* SiO<sub>2</sub>(001) (P4<sub>3</sub>2<sub>1</sub>2) with a Zr<sub>2</sub>Se(100) overlayer: r2SCAN+rVV10 with HSE06 band edges (remark: this method failed a lab check: a barrier's change between two metals on one substrate) n-type Schottky barrier 2.93 eV, p-type Schottky barrier 4.66 eV
* BiOF(001) with a TiH<sub>2</sub>(101) overlayer: r2SCAN+rVV10 with HSE06 band edges (remark: this method failed a lab check: a barrier's change between two metals on one substrate) n-type Schottky barrier -0.04 eV
* monolayer Bi<sub>2</sub>Te<sub>3</sub>/1T-TaS<sub>2</sub>: r2SCAN+rVV10 with HSE06 band edges (remark: this method failed a lab check: a barrier's change between two contacts, against spectra) n-type Schottky barrier -0.058 eV, p-type Schottky barrier 0.496 eV
* LaSe on 4H-SiC(0001): r2SCAN with HSE06 band edges (remark: this method failed its lab check) n-type Schottky barrier 1.36 eV, p-type Schottky barrier 1.78 eV
* P4/mmm MnIr(112) on Cmc21 Bi2SiO5(110): r2SCAN+rVV10 with HSE06 band edges (remark: this method failed a lab check: a barrier's change between two metals on one substrate) n-type Schottky barrier 1.23 eV
* In<sub>2</sub>AsP(001)–TaSn<sub>2</sub> interface: r2SCAN with HSE06 band edges (remark: this method failed its lab check) n-type Schottky barrier 0.05 eV
* monolayer BiOI/Ti<sub>3</sub>C<sub>2</sub>Cl<sub>2</sub>: r2SCAN+rVV10 with HSE06 band edges (remark: this method failed a lab check: a barrier's change between two contacts, against spectra) n-type Schottky barrier -0.194 eV
* monolayer Bi<sub>2</sub>Se<sub>3</sub>/Cu(111): r2SCAN+rVV10 with HSE06 band edges (remark: this method failed a lab check: a barrier's change between two contacts, against spectra) n-type Schottky barrier -0.989 eV